{"formula": "Ga3AlP2Sb2", "sg": "Amm2", "case": "neutral Ga vacancy (site 1 of 2), 32-atom cell, from the pure elements", "xc": "PBEsol", "formation enthalpy [eV]": 2.16}
{"formula": "Sr2Pd4ZnSi3", "sg": "P-4m2, No. 115", "case": "bismuth replacing silicon (4-fold site), 1 out of 12", "xc": "HSE06", "substitution energy [eV]": -0.07}
{"formula": "MgCd4Zn3S8", "sg": "P3m1, No. 156", "xc": "ωB97X", "theoretical largest eigenvalue gap in the neighborhood of the Fermi level [eV]": 7.191, "theoretical highest occupied to lowest unoccupied eigenvalue gap [eV]": 7.191}
{"formula": "K2CuCoH6", "sg": "P-3m1, No. 164", "xc": "LDA", "average electron effective mass [mₑ]": 0.79}
{"formula": "V3Ir5", "sg": "Amm2, No. 38", "xc": "MS1", "atomic volume [Å³ per atom]": 13.5}
{"formula": "Y3AuZn2Al2Ga", "sg": "Amm2, No. 38", "xc": "r²SCAN", "average distance d_avg from Ga to the 12 nearest atoms [angstrom]": 3.044}
{"formula": "SrRuPF", "sg": "P4/nmm, No. 129", "xc": "HSE06", "remark": "doubtful: it includes the strain energy of another functional's geometry", "formation enthalpy [eV atom⁻¹]": -2.21}
{"formula": "Sr3AgIn", "sg": "Cmcm, No. 63", "case": "(001)-oriented surface, d_slab = 5.6 Å", "xc": "HSE06", "remark": "doubtful", "DOS within ~0.2 eV of EF [states/eV per atom]": 0.749}